formula  system  theory  remark  result
V_O + S near the interface of a-HfO2 on a-InGa3Zn2O8  0.7 Å from interface 1 on the amorphous InGa3Zn2O8 side  TASK  one site in one model; a metastable level in HSE06; includes a wider rearrangement of the stack; its depth differs with its charge; the same calculation in HSE06 missed its lab check  E(+4/+3) − EV, with EV of amorphous InGa3Zn2O8 1.17 eV; E(+3/+2) − EV, with EV of amorphous InGa3Zn2O8 1.37 eV
V_Ga + H near the interface of an amorphous Al2O3 film on amorphous InGa3Zn2O8  2.2 Å from interface 1 on the amorphous InGa3Zn2O8 side  TASK  one site in one model; a metastable level in HSE06; the glass itself may hold the carrier; the defect moves or rebonds away from this site; the same calculation in HSE06 missed its lab check  E(-1/-2) − EV, with EV of amorphous InGa3Zn2O8 0.20 eV